Relaxed structures from a DFT study of the etch step *Al + *NH2 + HF(g) + NH3(g) → *Al-F + NH3(g) + NH3(g) (HF turning NH2 into NH3, with NH3 as the proton's relay) on AlN(10-10), with one NH2 on each top Al and one H on each top N

They can include metastable forms, forms that only their symmetry keeps from distorting, and reference structures, such as a clean host or a free molecule. Many lattices were held, and may come from another functional. Learned potentials proposed many of the starting structures, and made any amorphous part.

A slab (48 Al, 1 F, 40 H and 61 N atoms), relaxed in r2SCAN+rVV10 with the first 72 atoms held:
150
Lattice="10.556 0 0 -4.6852 8.7729 0 0 0 30" pbc="T T F"
H 1.182 0.505 6
H 3.919 1.971 6
H 6.657 3.428 6
H -1.161 4.895 6
H 1.577 6.352 6
H 4.315 7.818 6
H 2.739 0.37 6.476
H 5.476 1.83 6.475
H 8.215 3.294 6.476
H 0.396 4.754 6.475
H 3.135 6.218 6.476
H 5.872 7.679 6.476
N 1.778 0.233 6.77
N 4.515 1.695 6.77
N 7.253 3.156 6.771
N -0.566 4.62 6.77
N 2.173 6.081 6.771
N 4.91 7.544 6.77
H 8.093 1.277 7.665
H 0.274 2.738 7.665
H 3.012 4.201 7.665
H 5.75 5.662 7.665
H -2.068 7.125 7.665
H 0.67 8.586 7.665
Al 1.391 0.721 8.49
Al 4.128 2.183 8.49
Al 6.866 3.645 8.49
Al -0.952 5.107 8.49
Al 1.786 6.569 8.49
Al 4.524 8.031 8.49
N 8.298 0.921 8.607
N 0.48 2.384 8.607
N 3.218 3.846 8.607
N 5.956 5.308 8.607
N -1.863 6.77 8.607
N 0.875 8.232 8.607
N 3.023 0.95 9.423
N 5.761 2.412 9.423
N -2.057 3.875 9.423
N 0.681 5.337 9.423
N 3.418 6.799 9.423
N -4.4 8.261 9.423
Al 6.633 0.752 9.457
Al 9.371 2.214 9.457
Al 1.553 3.676 9.457
Al 4.29 5.138 9.457
Al 7.028 6.6 9.457
Al -0.79 8.062 9.457
Al 0.003 0.001 11.213
N 6.924 0.212 11.232
Al 2.741 1.463 11.213
N -0.894 1.674 11.232
Al 5.479 2.925 11.213
N 1.843 3.136 11.232
Al -2.339 4.387 11.213
N 4.581 4.598 11.232
Al 0.398 5.849 11.213
N -3.237 6.06 11.232
Al 3.136 7.311 11.213
N -0.499 7.522 11.232
Al 5.278 0.001 12.131
N 1.648 0.213 12.116
Al 8.016 1.463 12.131
N 4.386 1.676 12.116
Al 0.198 2.925 12.131
N 7.124 3.138 12.116
Al 2.936 4.387 12.131
N -0.694 4.6 12.116
Al 5.673 5.849 12.131
N 2.043 6.062 12.116
Al -2.145 7.311 12.131
N 4.781 7.524 12.116
Al 1.371 0.734 13.906
N 8.294 0.944 13.921
Al 4.105 2.192 13.907
N 0.476 2.406 13.92
Al 6.844 3.655 13.903
N 3.213 3.866 13.919
Al -0.972 5.118 13.903
N 5.951 5.33 13.917
Al 1.764 6.58 13.901
N -1.866 6.792 13.916
Al 4.504 8.046 13.905
N 0.872 8.255 13.917
Al 6.648 0.732 14.82
N 3.012 0.944 14.812
Al -1.166 2.191 14.824
N 5.752 2.405 14.803
Al 1.57 3.651 14.825
N -2.064 3.864 14.795
Al 4.304 5.118 14.816
N 0.676 5.326 14.797
Al -3.515 6.585 14.811
N 3.412 6.792 14.795
Al -0.775 8.046 14.814
N -4.406 8.259 14.806
Al 0.001 0.025 16.586
N 6.928 0.213 16.611
Al 2.721 1.474 16.599
N -0.886 1.676 16.619
Al 5.453 2.943 16.577
N 1.842 3.133 16.617
Al -2.359 4.415 16.561
N 4.578 4.604 16.606
Al 0.391 5.876 16.566
N -3.241 6.067 16.594
Al 3.12 7.329 16.566
N -0.486 7.53 16.592
N 4.394 1.648 17.432
N 7.131 3.117 17.406
N -0.695 4.598 17.404
N 2.057 6.039 17.415
N 4.788 7.503 17.411
N 1.656 0.182 17.451
Al 8.028 1.444 17.531
Al 2.944 4.366 17.543
Al 5.686 5.83 17.522
Al -2.115 7.282 17.522
Al 0.606 8.753 17.542
Al 0.201 2.929 17.553
H 4.576 7.861 18.348
H 4.221 2.036 18.373
H 6.969 3.462 18.358
H -0.925 4.918 18.354
H 1.825 6.398 18.353
H 1.542 0.398 18.459
N 8.324 1.001 19.306
N 0.292 2.646 19.339
N 3.278 3.83 19.26
N 5.94 5.436 19.302
N -1.827 6.75 19.25
N 0.955 8.205 19.252
H -0.847 6.705 19.517
H 9.118 1.593 19.597
H 6.909 5.524 19.616
H 1.879 8.372 19.631
H 2.521 3.288 19.671
H 5.533 4.585 19.677
H 0.759 1.879 19.822
H 7.551 1.247 19.92
H -2.26 7.381 19.926
H 0.217 3.435 19.97
H 3.554 4.517 19.951
H 0.279 8.372 19.988
F 1.449 0.269 20.338
H 5.382 6.883 20.344
H 4.523 8.374 20.391
H -4.293 8.404 20.664
N 5.276 7.81 20.832
H 5.077 7.667 21.815

A slab (48 Al, 1 F, 34 H and 59 N atoms), relaxed in r2SCAN+rVV10 with the first 72 atoms held:
142
Lattice="10.556 0 0 -4.6852 8.7729 0 0 0 30" pbc="T T F"
H 1.182 0.505 6
H 3.919 1.971 6
H 6.657 3.428 6
H -1.161 4.895 6
H 1.577 6.352 6
H 4.315 7.818 6
H 2.739 0.37 6.476
H 5.476 1.83 6.475
H 8.215 3.294 6.476
H 0.396 4.754 6.475
H 3.135 6.218 6.476
H 5.872 7.679 6.476
N 1.778 0.233 6.77
N 4.515 1.695 6.77
N 7.253 3.156 6.771
N -0.566 4.62 6.77
N 2.173 6.081 6.771
N 4.91 7.544 6.77
H 8.093 1.277 7.665
H 0.274 2.738 7.665
H 3.012 4.201 7.665
H 5.75 5.662 7.665
H -2.068 7.125 7.665
H 0.67 8.586 7.665
Al 1.391 0.721 8.49
Al 4.128 2.183 8.49
Al 6.866 3.645 8.49
Al -0.952 5.107 8.49
Al 1.786 6.569 8.49
Al 4.524 8.031 8.49
N 8.298 0.921 8.607
N 0.48 2.384 8.607
N 3.218 3.846 8.607
N 5.956 5.308 8.607
N -1.863 6.77 8.607
N 0.875 8.232 8.607
N 3.023 0.95 9.423
N 5.761 2.412 9.423
N -2.057 3.875 9.423
N 0.681 5.337 9.423
N 3.418 6.799 9.423
N -4.4 8.261 9.423
Al 6.633 0.752 9.457
Al 9.371 2.214 9.457
Al 1.553 3.676 9.457
Al 4.29 5.138 9.457
Al 7.028 6.6 9.457
Al -0.79 8.062 9.457
Al 0.003 0.001 11.213
N 6.924 0.212 11.232
Al 2.741 1.463 11.213
N -0.894 1.674 11.232
Al 5.479 2.925 11.213
N 1.843 3.136 11.232
Al -2.339 4.387 11.213
N 4.581 4.598 11.232
Al 0.398 5.849 11.213
N -3.237 6.06 11.232
Al 3.136 7.311 11.213
N -0.499 7.522 11.232
Al 5.278 0.001 12.131
N 1.648 0.213 12.116
Al 8.016 1.463 12.131
N 4.386 1.676 12.116
Al 0.198 2.925 12.131
N 7.124 3.138 12.116
Al 2.936 4.387 12.131
N -0.694 4.6 12.116
Al 5.673 5.849 12.131
N 2.043 6.062 12.116
Al -2.145 7.311 12.131
N 4.781 7.524 12.116
Al 1.37 0.734 13.904
N 8.295 0.944 13.919
Al 4.107 2.192 13.905
N 0.477 2.407 13.919
Al 6.845 3.655 13.903
N 3.214 3.866 13.917
Al -0.972 5.117 13.905
N 5.951 5.33 13.916
Al 1.764 6.581 13.905
N -1.864 6.792 13.917
Al 4.502 8.044 13.904
N 0.871 8.256 13.92
Al 6.65 0.731 14.822
N 3.015 0.942 14.802
Al -1.168 2.193 14.821
N 5.755 2.404 14.804
Al 1.57 3.656 14.823
N 8.489 3.865 14.799
Al 4.303 5.117 14.811
N 0.674 5.33 14.8
Al -3.511 6.583 14.808
N 3.412 6.792 14.803
Al -0.774 8.042 14.823
N -4.408 8.255 14.801
Al -0.01 0.024 16.578
N 6.932 0.219 16.612
Al 2.727 1.48 16.579
N -0.887 1.68 16.61
Al 5.46 2.939 16.577
N 1.857 3.141 16.612
Al -2.352 4.407 16.573
N 4.585 4.599 16.6
Al 0.379 5.869 16.577
N -3.235 6.064 16.592
Al 3.12 7.333 16.58
N -0.497 7.53 16.612
N 1.658 0.185 17.424
N 4.391 1.651 17.425
N 7.124 3.122 17.43
N -0.688 4.57 17.41
N 2.047 6.041 17.419
N 4.794 7.495 17.428
Al 8.037 1.45 17.543
Al 0.22 2.918 17.541
Al 2.954 4.377 17.546
Al 5.685 5.84 17.475
Al -2.129 7.283 17.541
Al 0.61 8.761 17.544
H -0.915 4.978 18.334
H 1.449 0.515 18.376
H 4.19 2.031 18.363
H 6.968 3.455 18.386
H 1.832 6.386 18.366
H 4.584 7.85 18.373
F 5.973 5.384 19.081
N -1.837 6.669 19.22
N 8.42 0.951 19.255
N 0.587 2.432 19.264
N 3.37 3.9 19.262
N 0.948 8.261 19.264
H 9.37 1.124 19.571
H 1.551 2.475 19.576
H 4.255 4.26 19.609
H 1.901 8.351 19.598
H -2.589 6.384 19.833
H -1.019 6.922 19.757
H 7.794 1.142 20.026
H 0.009 2.751 20.031
H 2.69 4.054 19.997
H 0.331 8.517 20.025
